Within LDA, rutile tin dioxide is found to have a hole mass (harmonic mean over directions) of 1.445 m_e.
Within r2SCAN, cadmium thioaluminate (Fd-3m, cubic) (on the lattice of ZnAl2S4) is found to have a hole mass (harmonic mean over directions) of 0.464 m_e.